Calculated properties

Crystal & Case & Functional & Remark & ¹⁷O Fermi contact term [MHz] & Smallest-magnitude principal value of the ¹⁷O hyperfine tensor [MHz] & Oxygen-17 principal hyperfine parameter A of intermediate magnitude [MHz] & Principal ¹⁷O hyperfine coupling constant of largest magnitude [MHz] \\
\hline
amorphous InGaZnO4 (cooled at 270 K/ps) & O atom (neighbours Ga at 2.07 Å (which has 5 O), In at 2.16 Å (6 O), In at 2.16 Å (6 O), In at 2.19 Å (4 O); 2.85 Å from the defect) at an O vacancy (charge +1; the missing O was bonded to 1 In and 2 Zn; nearest metals Zn at 1.7 Å, In at 1.9 Å, Zn at 2.3 Å, In at 3.3 Å and Zn at 3.3 Å) & LAK on r2SCAN geometries & not checked against measurements; a learned potential made the glass; it may ionize in a larger cell; this form is never the stable one in HSE06 & -60.8 & -52.2 & -52.6 & -77.7 \\
a-Ga-Zn-O (cation ratio Ga:Zn = 5:1) & O atom (neighbours Ga at 1.84 Å (which has 5 O), Ga at 1.89 Å (3 O), Zn at 1.97 Å (5 O); 3.1 Å from the defect) at an O vacancy holding one H (charge 0; as H on metal; the missing O was bonded to 2 Ga and 1 Zn; nearest metals Ga at 1.9 Å, Ga at 2.0 Å, Zn at 2.3 Å, Ga at 3.2 Å and Ga at 3.3 Å) & LAK on r2SCAN geometries & not checked against measurements; a learned potential made the glass; it may ionize in a larger cell; this form is never the stable one in HSE06 & -65.6 & -55.8 & -56.2 & -84.8 \\
a-In-Zn-O (cation ratio In:Zn = 1:1) & O atom (neighbours Zn at 1.98 Å (which has 4 O), Zn at 2.02 Å (4 O), Zn at 2.13 Å (4 O), In at 2.15 Å (6 O); 2.47 Å from the defect) at interstitial H (charge 0; as H on metal; nearest metals Zn at 1.7 Å, In at 2.1 Å, Zn at 2.4 Å, Zn at 2.9 Å and In at 3.0 Å) & HSE06 on r2SCAN geometries & a learned potential made the glass; the structure isn't a minimum in HSE06; this form is never the stable one in HSE06 & -24.0 & -4.3 & -4.5 & -63.2 \\
amorphous In-Ga-Zn oxide (In:Ga:Zn = 1:2:1) & O atom (neighbours Ga at 1.86 Å (which has 4 O), Zn at 1.89 Å (5 O), Ga at 1.92 Å (3 O), Zn at 2.41 Å (5 O); 2.72 Å from the defect) at an O vacancy (charge +1; the missing O was bonded to 2 Ga and 1 Zn; nearest metals Ga at 1.6 Å, Zn at 2.6 Å, Ga at 2.7 Å, Ga at 2.9 Å and Ga at 3.1 Å) & DFT (r2SCAN) & not checked against measurements; a learned potential made the glass; this form is never the stable one in HSE06 & -74.9 & -63.9 & -64.1 & -96.6 \\